DFT results

W3Nb (Ama2); rMS-RPBEl; computed band gap: 0.00 eV
Th3As4 (R-3m); optB86b-vdW; density of states within about 0.2 eV of the Fermi level: 0.288 states/eV per atom
H4PbNCl3 (R3), +2.25% shear strain between [1-100] and [0001]; DFT-HSE06; computed smallest direct gap: 3.762 eV
Ti6SnTe2 (P-62m); mBEEF; net magnetic moment: 0.20 μB per atom
HfTi2Li3 (P4/mmm); PET-OMat-S (machine-learned potential); volume: 16.8 Å³ per atom
NaBaLaWO6 (F-43m); DFT-PBEsol; volume: 15.5 Å³ per atom
Mo2TaVC2 (Cm); DFT-PBEsol; mean distance from the Mo site to its 3 nearest neighbours: 2.095 Å
Rh10SnPb (C2/m), +1% uniaxial strain along [100]; DFT-HSE06; computed band gap: 0.00 eV
pyrite-type SiO2; DFT-PBEsol; lowest optical phonon at the zone centre (negative if imaginary): 321.5 cm⁻¹
LuSbO4 (I41/a), on the lattice of LaSbO4; HISS; computed smallest direct gap: 4.777 eV
SrSbH (R3m); DFT-PBEsol; elastic constant C44: 23.12 GPa; Poisson's ratio (Hill average): 0.282; longitudinal speed of sound in a polycrystal: 3.314 km/s; transverse speed of sound in a polycrystal: 1.825 km/s; elastic Debye temperature: 206.6 K
BaZn2AgGe (I4mm), on the lattice of BaMg2AgGe; BLYP; computed band gap: 0.00 eV
InAlBAs3 (Pmn21); DFT-PBEsol; shear modulus (Hill average): 44.01 GPa; Young's modulus (Hill average): 110.8 GPa; Poisson's ratio (Hill average): 0.259; Vickers hardness (empirical estimate): 6.646 GPa; longitudinal speed of sound in a polycrystal: 5.200 km/s
ScY3Ag2 (P4/mmm), on the lattice of LaY3Ag2; HSEsol; density of states within about 0.2 eV of the Fermi level: 0.994 states/eV per atom
Fr2LiScBr2Cl4 (I4/mmm); PET-MAD-S 1.6 (machine-learned potential); volume: 29.5 Å³ per atom
NbRuMo4 (P3m1); DFT-r2SCAN; volume: 15.7 Å³ per atom
FeCo3B2 (Fmm2); MACE-MPA-0 (machine-learned potential); formation energy: -0.28 eV per atom
Ti2Ru3Al (P4/mmm), +3.6% biaxial strain in the (001) plane, other dimensions held; SevenNet-l3i5 (machine-learned potential) (remark: without LO-TO splitting); highest zone-center phonon frequency: 344 cm⁻¹
NbPd (Pmma); DFT-PBEsol; bulk modulus: 213 GPa
Al7P2As3Sb2 (R3m), -1.5% biaxial strain in the (10-10) plane; DFT-PBEsol; volume: 23.3 Å³ per atom
delafossite CuInO2, +1.5% uniaxial strain along [11-20]; DFT-PBEsol; computed band gap: 0.36 eV
InAl3NSb3 (R3m); DFT-r2SCAN; density: 4.651 g/cm³; mean distance to the nearest neighbour: 2.406 Å; lattice constant a: 4.178 Å; lattice constant c: 40.74 Å; mean distance from the N site to its 4 nearest neighbours: 2.315 Å
Fr2AgCl5 (P4/mmm); DFT-HSE06 (remark: doubtful: it relaxed to a cell whose proportions differ from the given one's by over 8%); lowest optical phonon at the zone centre (negative if imaginary): 23.36 cm⁻¹
Hf2ZrS6 (Cm); AM05; hole mass (harmonic mean over directions): 0.653 m_e
ZrZnCu (P-6m2), on the lattice of ZrAuCu; DFT-r2SCAN; resistivity from phonons at 300 K (in the basal plane): 103.8 μΩ cm; electrons' mean free path at 300 K: 2.115 nm
Cd3HgS3Te (Cm); r2SCAN+D3(BJ)-ATM (remark: doubtful); hole mass (harmonic mean over directions): 0.237 m_e
NiCu2 (P-3m1), +2.25% uniaxial strain along [11-20]; DFT (LDA); volume: 10.7 Å³ per atom
Al3P2N (I-4m2); DFT (LDA); formation energy: -0.78 eV per atom
Co2AlGa2 (P-3m1); PET-OMat-S (machine-learned potential); formation energy: -0.32 eV per atom
Zr2AlN (R-3m), on the lattice of Zr2InN; WC; density of states within about 0.2 eV of the Fermi level: 0.414 states/eV per atom; mean Fermi velocity: 4.071 10⁵ m/s
Mg2In (I4/mmm); PET-MAD-S 1.6 (machine-learned potential); volume: 22.7 Å³ per atom
Cd2PbHgSTe3 (Pm); DFT (LDA); highest zone-centre vibration of the computed cell: 268.9 cm⁻¹